CoPSe (space group P2_13) by HSEsol+SOC → lowest q = 0 optical phonon frequency ν_opt (minus sign if imaginary) 171.6 cm-1
ordered GaP0.2As0.8 (space group I-4) by DFT (PBEsol) → lowest q = 0 optical phonon frequency ν_opt (minus sign if imaginary) 89.24 cm-1
RaInO6I (space group P312) by DFT (PBEsol) → lowest q = 0 optical phonon frequency ν_opt (minus sign if imaginary) 78.06 cm-1, average high-frequency dielectric constant 3.504, direction-averaged n(0) 1.872
SrPb3S4 (space group R-3m), -0.5% uniaxial strain along [1-100] by DFT (PBEsol) → lowest q = 0 optical phonon frequency ν_opt (minus sign if imaginary) 37.46 cm-1